First-principles data

* pristine Ru(0001), band of the skeletal bend at CH bonded to two C and Ru (mixed with the Ru-C stretch of CH bonded to two C and Ru; the lower in wavenumber of 2 such; 2 modes per cell) at the reacting site before the step C5H5* + H* → CpH (earlier: CpH dissociates at a bond to H), 1.0 nm² per periodic cell: r²SCAN+rVV10 (remark: such values missed their lab check in r2SCAN+rVV10) mean harmonic wavenumber weighted by IR intensity 607 cm⁻¹
* OH-terminated amorphous SiO2 (4.1 OH nm⁻²), band of the Si-O stretch of OH bonded to Si (mixed with the motion of the slab's own bonds; the lower in wavenumber of 2 such; 4 modes per cell) at the reacting site before the step O-H* + O-Ru(C5H5)* → (O)2Ru* + CpH (earlier: RuCp2 binds at O-H and loses Cp as CpH), 1.5 nm² per periodic cell: DFT (PBEsol) (remark: such values missed their lab check in r2SCAN+rVV10; one small patch, and a learned potential made the glass) mean harmonic wavenumber weighted by IR intensity 910 cm⁻¹
* indium(III) phosphide, (v(P)–H(i)) defect complex, charge 0, C2v symmetry, local vibrational mode: the 2nd highest of 3, a bend or wag of H across its bonds to In and In: PBEsol at r²SCAN's lattice (remark: the cell may be too small; may depend on the cell's size and k-points) harmonic vibrational wavenumber 614 cm⁻¹
* pristine Mo(110), band of the twist of NH2 bonded to two Mo (one mode per cell) at the reacting site before the step NH2* → NH* + H* (earlier: NH2 is adsorbed alone), 1.1 nm² per periodic cell: r²SCAN+rVV10 (remark: such values missed their lab check in r2SCAN+rVV10) ω_harm 636 cm⁻¹, ω_harm (D in place of H) 451 cm⁻¹
* β-Si3N4(0001) functionalized with NH2 at 6.0/nm² and NH at 6.0/nm², band of the antisymmetric N-H stretch of weakly hydrogen-bonded NH2 bonded to Hf and Si (the higher in wavenumber of 2 such; one mode per cell) at the reacting site after the step N-H* + N-Hf(NH2)3* → (N)2Hf(NH2)2* + NH3 (earlier: HfCl4 binds at N-H and loses Cl as HCl, then NH3 replaces the grafted group's Cl with NH2, releasing HCl (three times)), 1.5 nm² per periodic cell: r²SCAN+rVV10 (remark: such values missed their lab check in r2SCAN+rVV10; the product may have lower forms) ω_harm 3556 cm⁻¹, ω_harm (D in place of H) 2616 cm⁻¹
* sapphire (aluminium oxide), (C(Al)–Y(Al)) defect complex, charge +2, C1 symmetry, local vibrational mode: the 2nd highest of 3: r2SCAN meta-GGA (remark: its lab check passed, but had no case like this) harmonic vibrational wavenumber 1404 cm⁻¹, harmonic LVM frequency (defect carbon as ¹³C instead of ¹²C) 1363 cm⁻¹
* pristine Rh(111), band of the rock of CH3 bonded to Si (the higher in wavenumber of 2 such; 3 modes per cell) at the reacting site after the step SiMe3(NMe2) → SiMe3* + NMe2*, 1.0 nm² per periodic cell: rev-vdW-DF2 (remark: such values missed their lab check in r2SCAN+rVV10; the product may have lower forms) mean harmonic wavenumber weighted by IR intensity 800 cm⁻¹
* aluminium nitride, (N(i)–N(i)) defect complex, charge 0, C1 symmetry, local vibrational mode: the highest of 3, mainly a stretch of N-N: PBEsol at r²SCAN's lattice harmonic vibrational wavenumber 1493 cm⁻¹
* amine-functionalized monoclinic HfO2(001) (3.8 bridging NH2 per nm², 3.8 bridging OH per nm²), gain peak (mostly the umbrella of CH3 bonded to Si) in the infrared difference spectrum (after less before, reacting groups only, field normal to the surface, 20 cm-1 line width) of the step N-H* + SiMe3(NMe2) → N-SiMe3* + HNMe2, 1.1 nm² per periodic cell: r²SCAN+rVV10 (remark: such values missed their lab check in r2SCAN+rVV10; the product may have lower forms) ω_harm 1261 cm⁻¹
* hafnium zirconate (Pc, No. 7), (Ga(Hf)–Si(Hf)) defect complex, polar orthorhombic phase, Hf and Zr in alternate (001) planes, charge -1, C1 symmetry, local vibrational mode: the highest of 3, mainly a stretch of O-Si: PBEsol at r²SCAN's lattice (remark: its lab check passed, but had no case like this) harmonic vibrational wavenumber 876 cm⁻¹
* wurtzite GaN (P63mc), Ca on Ga's site next to interstitial F, charge -1, C1 symmetry, local vibrational mode: the 2nd highest of 9, mostly of atoms other than the defect's F: r2SCAN meta-GGA (remark: may lie within the host's longitudinal optical band) harmonic vibrational wavenumber 785 cm⁻¹, harmonic frequency ω with nitrogen-15 substituted for one nitrogen-14 atom at a distance of 2.33 Å from the defect's fluorine 765 cm⁻¹
* cubic yttrium(III) oxide, (Al(Y)–Zr(Y)) defect complex, charge +1, C1 symmetry, local vibrational mode: the highest of 2 found about its light atoms, mainly a stretch of O-Al: PBEsol at r²SCAN's lattice (remark: its lab check passed, but had no case like this; the structure may be metastable in r2SCAN) harmonic vibrational wavenumber 646 cm⁻¹
* zinc-blende SiGe (F-43m), B on Ge's site next to P on Si's site, an ordered alloy, charge 0, C3v symmetry, local vibrational mode: the highest of 5, 2-fold degenerate: RPBE at r²SCAN's lattice harmonic frequency calculated in the 64-atom host supercell with one k-point 602 cm⁻¹
* H-passivated Si(100)-2×1 surface made up of H–Si–Si–H dimers, band of the Mo-N stretch of N bonded to two C and Mo (mixed with the skeletal bend at Mo bonded to three N and Si; symmetric N-C stretch of CH3 bonded to N; one mode per cell) at the reacting site after the step Si-H* + Mo(NtBu)2(NMe2)2 → Si-Mo(NtBu)2(NMe2)* + HNMe2, 1.2 nm² per periodic cell: DFT (PBEsol) (remark: the product may have lower forms) ω_harm 574 cm⁻¹
* Ge(100)-(2×1), with one SH and one H on each dimer, and every SH on the same side of the row, band of the symmetric C-H stretch of CH3 bonded to Si (3 modes per cell) at the reacting site after the step S-H* + SiMe3(NMe2) → S-SiMe3* + HNMe2, 1.3 nm² cell: DFT (PBEsol) (remark: the product may have lower forms) mean harmonic wavenumber weighted by IR intensity 2944 cm⁻¹
* amorphous InGaZnO4 with 6.9 OH per nm², band of the Si-O stretch of O bonded to Ga and Si (one mode per cell) at the reacting site after the step O-H* + Si2Cl6 → O-Si(SiCl3)Cl2* + HCl (SiCl3 = trichlorosilyl), 1.2 nm² cell: rev-vdW-DF2 (remark: such values missed their lab check in r2SCAN+rVV10; one small patch, and a learned potential made the glass; the product may have lower forms) ω_harm 1001 cm⁻¹